First-principles data

Q: What does r2SCAN molecular dynamics give for the recoil ejection of SiBr3(SiH) from the surface of HBr-modified Si(100) (6.8 HBr nm⁻² added to the bare p(2×2) buckled-dimer surface) (1.18 nm² cell, 0 K, one simulation of a 7.341 eV kick along the outward normal to the whole SiBr3(SiH) unit, which is anchored by 2 Si-Si bonds and whose Si sits 3.10 Å below the top atom)?
A: The force on the SiBr3(SiH) group directed back towards the surface at 24.99 fs is 2.58 eV/Å, the force on the SiBr3(SiH) group directed back towards the surface at 49.19 fs is 2.83 eV/Å, the force on the SiBr3(SiH) group directed back towards the surface at 79.99 fs is 3.06 eV/Å, the force on the SiBr3(SiH) group directed back towards the surface at 115.19 fs is 3.29 eV/Å, the force on the SiBr3(SiH) group directed back towards the surface at 172.39 fs is 2.62 eV/Å and the force on the SiBr3(SiH) group directed back towards the surface at 293.39 fs is 0.16 eV/Å.